LDA gives Ni₂Ge [P6₃/mmc] (at 6 GPa) a density of electronic states g(E) within roughly 0.2 eV on either side of the Fermi level of 0.584 states/eV per atom.
r2SCAN+rVV10 predicts that Ag3Zn3Sn2 [Pm] (-0.5% biaxial strain in the (010) plane) has a density of electronic states g(E) within roughly 0.2 eV on either side of the Fermi level of 0.284 states/eV per atom.
r²SCAN gives TiTaNb₂Co₄ [Amm2] a density of electronic states g(E) within roughly 0.2 eV on either side of the Fermi level of 0.810 states/eV per atom.
optB88-vdW gives FeAl₂B₆ [R3̄m] a density of electronic states g(E) within roughly 0.2 eV on either side of the Fermi level of 0.156 states/eV per atom, a spin polarization P close to the Fermi level of 68.92 % and a maximum local spin moment of 1.776 Bohr magnetons.
LDA predicts that Ti₃MoSi₃Ge [Pm] (-3% uniaxial strain along [100]) has a density of electronic states g(E) within roughly 0.2 eV on either side of the Fermi level of 0.605 states/eV per atom.
PBE+D3(BJ) predicts that fcc Ag (at 4.5 GPa) has a density of electronic states g(E) within roughly 0.2 eV on either side of the Fermi level of 0.257 states/eV per atom, a mean carrier speed at the Fermi energy of 14.37 10⁵ m/s, a free-carrier plasma energy averaged over all directions of 9.349 eV and a ρ_0λ averaged over transport directions of 8.207 10⁻¹⁶ Ω m². When Ag (Fm-3m) at ambient pressure is measured, the plasma energy is 9.2 eV (Drude fit with constant interband permittivity).
GGA-PBE predicts that B2 NiAl (+1% uniaxial strain along [111]) has a density of electronic states g(E) within roughly 0.2 eV on either side of the Fermi level of 0.425 states/eV per atom, a mean carrier speed at the Fermi energy of 6.931 10⁵ m/s, a strain-induced change in total energy of 1.048 meV/atom and a uniaxial stress σ (positive in tension) of 2.810 GPa.
MS2 predicts that Rb₂TeBrF₆ [Fm3̄m] (on the lattice of Cs2TeBrF6) has a density of electronic states g(E) within roughly 0.2 eV on either side of the Fermi level of 0.403 states/eV per atom.
GGA-PBEsol gives TaWMo [Fmm2] (+1.6% biaxial strain in the (001) plane) a density of electronic states g(E) within roughly 0.2 eV on either side of the Fermi level of 0.474 states/eV per atom and a mean carrier speed at the Fermi energy of 7.618 10⁵ m/s.
MS2 predicts that CdIn₂GeO₆ [P6̄m2] has a density of electronic states g(E) within roughly 0.2 eV on either side of the Fermi level of 0.077 states/eV per atom.
PBEsol+D3(BJ) gives AuAgGa₂ [Fm3̄m] a density of electronic states g(E) within roughly 0.2 eV on either side of the Fermi level of 0.382 states/eV per atom and a mean carrier speed at the Fermi energy of 10.67 10⁵ m/s.
GGA-PBEsol gives FeCoNi₂ [Fm3̄m] a density of electronic states g(E) within roughly 0.2 eV on either side of the Fermi level of 1.761 states/eV per atom, a mean carrier speed at the Fermi energy of 1.908 10⁵ m/s, a spin polarization P close to the Fermi level of -81.86 % and a maximum local spin moment of 2.702 Bohr magnetons.